{"formula": "one Mg atom on suspended single-layer 1T-HfSe2 with a closest-spaced pair of V_Se, one per face", "xc": "RPBE on r2SCAN+rVV10 geometries", "remark": "the same calculation in r2SCAN+rVV10 missed its lab check; the empty opening is metastable", "binding energy (at its deepest site, against the free atom, positive if bound) [eV]": 1.08, "energy relative to the free atom (at the transition state for passing through) [eV]": 0.18, "energy relative to an adatom on the pristine sheet (at its deepest site) [eV]": -0.29, "energy relative to an adatom on the pristine sheet (at the transition state for passing through) [eV]": 0.97}
{"formula": "Cu", "sg": "Fm-3m", "case": "Co-Ti pair (Co on Cu's site and Ti on Cu's site), 108-site supercell, 3.60 Å apart, on lattice sites 3.57 Å apart, sharing 4 host neighbours", "xc": "RPBE on rescaled r2SCAN geometries", "remark": "the same calculation in r2SCAN missed its lab check on indium's pairs in Cu and Ag", "binding energy (positive if they attract) [eV]": 0.045}
{"formula": "Ru", "sg": "P63/mmc", "case": "B-H pair (interstitial B and interstitial H), 96-site supercell", "xc": "PBEsol on rescaled r2SCAN geometries", "remark": "not checked against measurements", "binding energy (of the most stable configuration found, positive if they attract) [eV]": 0.020}
{"formula": "NiSi", "sg": "Pnma", "case": "F-O pair (F off-centre on a vacant Si site and O off-centre on a vacant Ni site), MnP type structure, 96-site supercell, 4.93 Å apart, on lattice sites 3.75 Å apart, sharing no host neighbours, F beside 3 Ni, O beside 3 Si", "xc": "PBEsol on rescaled r2SCAN geometries", "remark": "not checked against measurements; may include binding to the vacancies beside the guests; the interaction reaches far, so further shells and periodic images may matter", "binding energy (positive if they attract) [eV]": 0.092}
{"formula": "one Sr atom on free-standing monolayer 1H-MoS2 with a 21.8° tilt boundary of pentagons and heptagons, with S-S bonds", "xc": "RPBE on r2SCAN+rVV10 geometries", "remark": "the same calculation in r2SCAN+rVV10 missed its lab check", "binding energy (at its deepest site, against the free atom, positive if bound) [eV]": 3.07, "energy relative to the free atom (at the transition state for passing through) [eV]": 1.84, "energy relative to an adatom on the pristine sheet (at its deepest site) [eV]": -2.37, "energy relative to an adatom on the pristine sheet (at the transition state for passing through) [eV]": 2.54}
{"formula": "Mo", "sg": "Im-3m", "case": "C-S pair (interstitial C and S on Mo's site), 108-site supercell, 1.77 Å apart, sharing no host neighbours, C beside 5 Mo", "xc": "RPBE on rescaled r2SCAN geometries", "remark": "not checked against measurements; the interaction reaches far, so further shells and periodic images may matter", "binding energy (positive if they attract) [eV]": 0.787}
{"formula": "lone Se atom on freestanding monolayer h-BN hosting a 21.8° tilt boundary of 5–7 rings with homonuclear N–N bonds", "case": "relaxed defect asymmetric between its two sides, one designated the upper", "xc": "r2SCAN+rVV10", "remark": "barely checked against measurements", "binding energy (at its deepest site, against the free atom, positive if bound) [eV]": 1.38, "energy relative to an adatom on the pristine sheet (at its deepest site) [eV]": -0.94}
{"formula": "lone O atom on freestanding monolayer h-BN hosting a 21.8° tilt boundary of 5–7 rings with homonuclear B–B bonds", "case": "relaxed defect asymmetric between its two sides, one designated the upper", "xc": "r2SCAN+rVV10", "remark": "barely checked against measurements", "binding energy (at its deepest site, against the free atom, positive if bound) [eV]": 7.01, "energy relative to ½ O2 (at its deepest site) [eV]": -4.20, "energy relative to an adatom on the pristine sheet (at its deepest site) [eV]": -5.46}
{"formula": "one C atom on free-standing monolayer h-BN with a four-vacancy pore of one removed N and its three neighbours, its 6 rim atoms exchanged for O", "xc": "HSE06-D3(BJ) on r2SCAN+rVV10 geometries", "remark": "barely checked against measurements; the atom pulls one of the sheet's from its place", "binding energy (at its deepest site, against the free atom, positive if bound) [eV]": 3.70, "energy relative to an adatom on the pristine sheet (at its deepest site) [eV]": -2.70}
{"formula": "In on free-standing pristine 1L h-BN under +2% biaxial strain (tensile)", "xc": "RPBE on r2SCAN+rVV10 geometries", "remark": "the same calculation in r2SCAN+rVV10 missed its lab check", "binding energy (at its deepest site, against the free atom, positive if bound) [eV]": -0.10, "energy relative to the free atom (at the transition state for passing through) [eV]": 9.01}
{"formula": "Ir", "sg": "Fm-3m", "case": "Si-O pair (Si on Ir's site and O off-centre on a vacant Ir site), 108-site supercell, 1.70 Å apart, on lattice sites 2.72 Å apart, sharing no host neighbours, O beside 2 Ir", "xc": "RPBE on rescaled r2SCAN geometries", "remark": "the same calculation in r2SCAN missed its lab check on indium's pairs in Cu and Ag; may include binding to the vacancy beside O; the interaction reaches far, so further shells and periodic images may matter", "binding energy (positive if they attract) [eV]": 1.248}
{"formula": "Al (aluminum)", "sg": "Fm-3m", "case": "complex formed by two interstitial oxygen atoms, 108-site supercell, O–O distance 3.35 Å, no shared host neighbors, each O coordinated by 4 Al", "xc": "PBEsol on rescaled r2SCAN geometries", "remark": "not checked against measurements; may not be converged with the k-mesh", "binding energy (positive if they attract) [eV]": 0.028}
{"formula": "Zn single atom on a free-standing 1H-MoSe2 monolayer with a single O-for-Se substitution in the top Se layer", "xc": "rev-vdW-DF2 on r2SCAN+rVV10 geometries", "remark": "the same calculation in r2SCAN+rVV10 missed its lab check", "binding energy (at its deepest site, against the free atom, positive if bound) [eV]": 0.31, "energy relative to the free atom (at the transition state for passing through) [eV]": 3.61, "energy relative to an adatom on the pristine sheet (at its deepest site) [eV]": -0.16, "energy relative to an adatom on the pristine sheet (at the transition state for passing through) [eV]": 3.76}
{"formula": "Nb (niobium)", "sg": "Im-3m", "case": "H_i-O_i defect pair, separated by 3.41 Å, 1 host atom adjacent to both, 4 Nb around H, 6 Nb around O, 108-site supercell", "xc": "r²SCAN", "remark": "not checked against measurements", "binding energy (positive if they attract) [eV]": -0.021}
{"formula": "one Cl atom on free-standing monolayer h-BN with a six-atom hole (one ring) whose 6 rim atoms each carry one H", "xc": "RPBE-D3(0) on r2SCAN+rVV10 geometries", "remark": "barely checked against measurements", "binding energy (at its deepest site, against the free atom, positive if bound) [eV]": 0.83, "energy relative to ½ Cl2 (at its deepest site) [eV]": 0.47, "energy relative to an adatom on the pristine sheet (at its deepest site) [eV]": -0.21}
{"formula": "Cs single atom on a free-standing 1H-WSe2 monolayer with a single O-for-Se substitution in the top Se layer", "xc": "r2SCAN+rVV10", "remark": "this method missed its lab check", "binding energy (at its deepest site, against the free atom, positive if bound) [eV]": 2.08, "energy relative to the free atom (at the transition state for passing through) [eV]": 8.84, "energy relative to bulk Cs (at its deepest site) [eV]": -1.30, "energy relative to bulk Cs (at the transition state for passing through) [eV]": 9.62, "energy relative to an adatom on the pristine sheet (at its deepest site) [eV]": -0.62, "energy relative to an adatom on the pristine sheet (at the transition state for passing through) [eV]": 10.30}